Simulation summary

We ran PBEsol ΔSCF on r2SCAN+rVV10 geometries on a C atom (bonded to 3 H and O) of intact adsorbed SiMe3(OMe) on dried amorphous SiO₂ surface with strained, exposed Si and a free OH density of 1.4 nm⁻² (0.69 nm⁻² coverage) (remark: not checked against measurements; one small patch, and a learned potential made the glass; the surface is metastable, as it has a lower form) and found that its core-level C 1s binding-energy shift (relative to C bonded to 3 H and O in gaseous SiMe3(OMe)) is 0.98 eV.